DFT results

We ran MEAM (force field) on hexagonal close-packed Mn (at 10 GPa, starting from hcp) and found that its enthalpy difference with respect to the P63/mmc structure is -6.89 meV/atom.
We ran sX-LDA on Pt2In (I4/mmm) (pressurized to 15 GPa) (remark: doubtful: it includes the strain energy of another functional's geometry) and found that its enthalpy difference with respect to the P63/mmc structure is 110.9 meV/atom.
When delta′-NbN (P63/mmc) (at 1.5 GPa, started as NiAs type) is calculated with LDA (remark: doubtful: it includes the strain energy of another functional's geometry), the enthalpy difference with respect to the P63/mmc structure is -39.23 meV/atom.